Simulation summary

Mo(N(CH3)2)2(NH) adsorbed on Mo/N-terminated β-Mo2N(001) was studied in rev-vdW-DF2, where its shortest Mo-N distance (adsorbate Mo, surface N) equals 1.98 Å, its minimum Mo-Mo bond length between adsorbate and surface equals 2.53 Å, its shortest N-Mo distance (adsorbate N, surface Mo) equals 2.16 Å, its d_max(Mo-N) within the adsorbate equals 2.15 Å and its d_max(C-N) within the adsorbate equals 1.48 Å.

a pair of neutral Si and Pd atoms in vacuum (lowest potential curve found, separated-atom asymptote set to zero) was studied in scalar-relativistic Hartree-Fock (remark: not checked against measurements), where its interatomic potential energy U(r) at r = 0.5 Å equals 1205.3 eV, its interatomic potential energy U(r) at r = 0.6 Å equals 689.2 eV, its interatomic potential energy U(r) at r = 0.7 Å equals 419.5 eV, its interatomic potential energy U(r) at r = 0.8 Å equals 263.9 eV, its interatomic potential energy U(r) at r = 0.9 Å equals 164.5 eV and its interatomic potential energy U(r) at r = 1 Å equals 100.5 eV.

An O atom (in Cl2H2MoO2; bonded to H and Mo; one of 2 alike) of the adsorbed product of the step O-MoCl3(OH)* + H2O → O-MoCl2(OH)2* + HCl (earlier: MoCl5 binds at O-H and loses Cl as HCl, then H2O replaces the grafted group's Cl with OH, releasing HCl) on α-cristobalite SiO2 (101) with silanol number αOH = 4.9 nm⁻² (single silanols) (surface coverage 0.61 nm⁻²) was studied in r2SCAN on r2SCAN+rVV10 geometries (remark: the product may have lower forms), where its initial-state Bader charge of O (no core hole) equals -1.08 e, its Bader charge on O in the core-hole state, including the charge of the hole equals -0.74 e, its number of electrons gained by the adsorbate on core-hole formation from Bader analysis, which overestimates the charge transfer equals 0.19 and its highest minus lowest initial-state O 1s core-level shift (CLS) among like atoms equals 0.16 eV.

Within r2SCAN + dilute-defect thermodynamics, Al vacancy in Al3Ni (Pnma) (site of multiplicity 4 and symmetry .m.) (remark: this method missed its lab check on diffusion in compounds) is found to have an effective defect formation energy E_f,eff from the local Arrhenius slope of concentration at 300 °C, stoichiometric compound of 1.50 eV, an apparent defect formation energy at 300 °C, 0.2 at.% excess Al of 1.88 eV and an apparent defect formation energy at 300 °C, 0.2 at.% excess Ni of 1.22 eV.

the dipolar dissociation (DD) channel e⁻ + TeBr4 → Br⁻ + [TeBr3]⁺ + e⁻ (gas phase) was studied in ωB97M-V//ωB97X-D3(BJ) (remark: not checked against measurements), where its 0 K thermochemical threshold energy equals 6.04 eV.

Within PBE0-D3(BJ)//ωB97X-D3(BJ), gas-phase negative ion formation via e⁻ + InCl(NH2) → In(NH2) + Cl⁻ (remark: not checked against measurements) is found to have a 0 K thermochemical threshold energy of -1.18 eV.

the gas-phase dissociation SeCl(OMe)⁺ → SeCl⁺ + OCH3 was studied in ωB97M-V//ωB97X-D3(BJ) (remark: not checked against measurements), where its ΔE of dissociation at 0 K equals 2.90 eV.

The reaction SiH2Cl2(g) → SiHCl2* + H* (dissociative adsorption) at two neighbouring rebonded atoms at a step's foot (bare Si and bare Si) on clean Si(001)-2x1, rebonded SB-stepped (4.73 nm² supercell) was studied in RPBE//r2SCAN+rVV10 (remark: r2SCAN+rVV10 missed its lab check on barriers; a structure isn't fully relaxed; its electronic state is in doubt; the steps were kept buckled, though a level form with spins is lower in some methods), where its barrier for the reverse reaction equals 1.89 eV.

the gas-phase dissociative electron attachment e⁻ + TaEtCl4 → TaEtCl3⁻ + Cl was studied in r2SCAN-D4//ωB97X-D3(BJ) (remark: not checked against measurements; a ground state's spin is unsure), where its 0 K thermochemical threshold energy equals 2.70 eV.

Y2Pt (Pnma) (r2SCAN structure, axes b < a < c) was studied in hybrid DFT (HSE06), where its ρ₀λ product along a (constant mean free path approximation) equals 39.2 ×10⁻¹⁶ Ω m², its ρλ along the b axis at constant λ equals 14.7 ×10⁻¹⁶ Ω m², its ρ₀λ product along c (constant mean free path approximation) equals 25.6 ×10⁻¹⁶ Ω m² and its resistivity scaling figure of merit ρλ (constant-λ approximation, from orientation-averaged σ) equals 22.7 ×10⁻¹⁶ Ω m².

The etch reaction MgO(s) + 2 Hacnac(g) → Mg(acnac)2(g) + H2O(g) (acnac = 4-iminopent-2-en-2-olate) of MgO in its bulk form (Fm-3m) was studied in r2SCAN+rVV10, where its net reaction energy per atom removed equals 0.97 eV.

Within PBEsol + a wind-force scattering model, the vacancy-mediated Mo self-diffusion jump in Mo5Si3 (I4/mcm) (migration from Wyckoff position 16k to 4b, both Mo sites, jump length 3.02 Å, fractional vector (0.28, 0.08, 0.25)) (remark: the same calculation in r2SCAN missed its lab check; the calculated sign isn't robust; its sign is often wrong in transition metals) is found to have an electromigration wind-force coefficient K, Z*_wind × ρ, with j parallel to the jump vector (negative = force in the direction of electron flow) of 33 uOhm cm.

Within HSE06 on r2SCAN+rVV10 geometries, layered hexagonal (held flat) GaN with Sc on 50% of the cation sites, with the dopants filling whole columns along c (stress-free, Ga24Sc24N48 cell) (remark: this method missed its lab check) is found to have a calculated electronic band gap (counting any defect levels) of 2.5 eV.

Within scalar-relativistic MP2, a pair of neutral Cs and Pt atoms in vacuum (lowest electronic state obtained, classical binary collision, repulsive part of the potential only, energy in the centre-of-mass frame) (remark: not checked against measurements; less sure, as one determinant describes the pair poorly) is found to have a σMT(E = 1000 eV) of 2.29 Å² and a σMT(E = 3000 eV) of 1.28 Å².

tetragonal (P42/nmc) ZrO2 with Al on 6.25% of the cation sites, Ce on 3.12% of the cation sites and compensating vacancies on 1.56% of the O sites (stress-free, one quasi-random Zr29Al2CeO63 cell) was studied in r2SCAN+rVV10, where its effective coordination number around O equals 3.1 and its mean bond length of oxygen atoms equals 2.116 Å.

Within LAK on r2SCAN geometries, a Zn atom (neighbours O at 1.86, 1.95, 1.99 and 2.15 Å; nearest metal In at 2.77 Å; 4.16 Å from the defect) at an O vacancy holding one H (charge 0; as H on metal; the missing O was bonded to 2 In and 1 Ga; nearest metals Ga at 1.7 Å, In at 1.9 Å, Ga at 3.3 Å, In at 3.4 Å and Zn at 3.7 Å) in low-density amorphous structure of InGaZnO4 at 4.75 grams per cubic centimetre (remark: a learned potential made the glass; this form is never the stable one in HSE06) is found to have an atomic s spin population ρs in the PAW sphere of 0.001 electrons, a p-electron spin moment of the atom within its PAW sphere of -0.001 electrons and a d spin density integrated over the atom's PAW sphere of 0.001 electrons.

the gas-phase dissociative ionization e⁻ + GeCl2(NEtMe) → GeCl(NEtMe)⁺ + Cl + 2 e⁻ was studied in PBE0-D3(BJ)//ωB97X-D3(BJ) (remark: not checked against measurements), where its 0 K thermochemical threshold energy equals 10.26 eV.

Within DFT (r2SCAN), an O atom (bonded to 3 In and 1 Zn; 3.36 Å from the defect) at interstitial H (charge -1; as H on metal; nearest metals In at 1.8 Å, In at 2.3 Å, In at 2.4 Å, Zn at 2.7 Å and In at 3.4 Å) in amorphous In-Ga-Zn oxide (In:Ga:Zn = 5:1:3) (remark: such values missed their lab check; a learned potential made the glass; usually not the lowest form at this charge; includes a lasting rearrangement of the glass) is found to have a ¹⁷O QCC (C_Q) of 2.61 MHz and an EFG tensor asymmetry of 0.40.

Within optB88-vdW//rev-vdW-DF2, the reaction CH2OH* → CHOH* + H* on Si-terminated Mo3Si(110) (remark: the same calculation in rev-vdW-DF2 missed its lab check) is found to have a forward activation barrier from the adsorbed reactant of 1.02 eV.

gaseous Ti(NMe2)3 (name: tris(dimethylamido)titanium) was studied in ωB97M-V//ωB97X-D3(BJ), where its Ti 3d contribution to the orbital from which the electron is removed in vertical ionisation equals 78 %, its Ti 4s contribution to the orbital from which the electron is removed in vertical ionisation equals 16 % and its root-mean-square radius of the orbital emptied on vertical ionisation equals 1.3 Å.

Within DFT (r2SCAN), Pt vacancy at the intrinsic (111) stacking fault of Pt (Fm-3m) (remark: not checked against measurements) is found to have a ΔE_seg (site adjacent to the fault plane, nearest position, negative = segregation favored) of 0.113 eV and a segregation energy at the lowest-energy site near the fault (negative = bound) of -0.049 eV.

Within r2SCAN+rVV10, a free-standing ZrO2 slab (parent phase: polar orthorhombic Pca21, orientation: (001), cation layers: 6) (polar along c, added OH⁻/H⁺ ion pairs at 1 per 27 Å² cell, anion on the positive face and cation on the negative) (remark: not checked against measurements; sensitive to the arrangement of H; the k-mesh can miss a band edge) is found to have an ionization potential of the positively poled surface of 6.42 eV, an ionization energy (IE) at the face with negative polarization charge of 6.45 eV, an electron affinity χ of the positively poled surface of 2.79 eV, an electron affinity E_vac − EC on the side with negative bound polarization charge of 2.81 eV and a calculated electronic band gap (counting any surface states) of 3.6 eV.

SiGe (space group F-43m) doped with 3.7×10²⁰ cm⁻³ B occupying 1.56% of the Ge sublattice (ordered alloy, neutral dopants in a periodic supercell, undoped r2SCAN lattice parameters, without SOC) was studied in TASK on r2SCAN geometries (remark: the same calculation in HSE06 missed its lab check), where its calculated shift in band-gap energy when the undoped host is given as many holes, balanced by a uniform negative background charge equals 0.009 eV, its hole optical effective mass (undoped host, same hole concentration, jellium background) equals 0.273 m0 and its unscreened plasma energy of the undoped host at the same hole concentration with a jellium background equals 1.36 eV.

Within scalar-relativistic r2SCAN, a pair of neutral Sb and Pb atoms in vacuum (lowest state found, a positive value means Pb is the positive end of the dipole) is found to have a permanent dipole moment (PDM) at R = 0.9 Å of -0.38 D, a permanent dipole moment (PDM) at R = 1 Å of -0.32 D, a permanent dipole moment (PDM) at R = 1.1 Å of -0.41 D, a permanent dipole moment (PDM) at R = 1.2 Å of -0.31 D, a permanent dipole moment (PDM) at R = 1.3 Å of -0.15 D and a permanent dipole moment (PDM) at R = 1.4 Å of -0.01 D.